At the r2SCAN+rVV10 level, Mg/Ti co-substituted wurtzite AlN with cation-site fractions of 8.33% Mg and 8.33% Ti ((0001) epitaxial film, -1% biaxial strain, alloy modeled by one Al40Mg4Ti4N48 SQS) shows an effective coordination number of N of 3.9 and a mean bond length of N of 1.893 Å.
According to DFT (r2SCAN), an additional potassium atom in the amorphous Y2O3 matrix (EF = (E_VBM + E_CBM)/2) (remark: not checked against measurements; a learned potential made the glass) has a most stable charge state of 1 e.
At the DFT (r2SCAN) level, H at an interstitial site in amorphous In-Ga-Zn oxide (In:Ga:Zn = 10:1:1 at. ratio) (realization no. 5 of the 177-atom cell) (remark: a learned potential made the glass; the activation energy is too high, to judge by measurements) shows a long-range migration barrier from the deepest site (charge +1) of 1.26 eV.
According to r2SCAN+rVV10, (cyclopentadienyl)tris(dimethylamido)hafnium adsorbed on a full inhibitor layer of HCOOH (bound by HCOOH + OH* → CHO2* + H2O; 4.1 per nm²) on amorphous SiO2 with 4.1 OH per nm² (1.45 nm² cell) (remark: not checked against measurements; one patch of a glass that a learned potential made; the slab has a lower form) has a molecular adsorption energy (negative if bound) of -0.67 eV.
According to ωB97M-V//ωB97X-D3(BJ), the gas-phase oxidative addition RhCp(CO) + H2O → RhHCp(OH)(CO) has a Eckart tunneling factor at the highest transition state (100 °C) of 2.4, a Eckart tunneling factor at the highest transition state (200 °C) of 1.7, a Eckart tunneling factor at the highest transition state (300 °C) of 1.4 and a Eckart tunneling factor at the highest transition state (400 °C) of 1.3.
At the r2SCAN+rVV10 level, a gain peak (mostly the Si-H stretch of SiH bonded to Si) in the infrared difference spectrum (after less before, reacting groups only, field normal to the surface, 20 cm-1 line width) of the step SiH3* → SiH* + H2(g) (at two bonded surface atoms (Si-SiH3 and Si-H)) on otherwise H-covered Si(110) (1.3 nm² cell) (remark: the product may have lower forms) shows a harmonic wavenumber of 2021 cm-1.
According to r2SCAN+rVV10, the reaction Mo(NtBu)2(NMe2)2 → Mo(NtBu)2(NMe2)* + NMe2* (Mo(NtBu)2(NMe2)2 = bis(tert-butylimido)bis(dimethylamido)molybdenum) at a full inhibitor layer of 3-hexyne (bound by hexyne → C6H9* + ½ H2; 3.4 per nm²) on bare W(110) (1.48 nm² cell) (remark: not checked against measurements; a product has no bond to the surface, and might desorb) has a reaction energy (from the separated reactants to the adsorbed products) of 2.31 eV.
According to DFT (r2SCAN), wurtzite-type AlN with scandium substituted on 8.33% of the cation sites ((0001) epitaxial film, -1% biaxial strain, alloy modeled by one Al44Sc4N48 SQS) (remark: not checked against measurements) has a lattice constant a of 3.114 Å and a lattice constant c of 5.029 Å.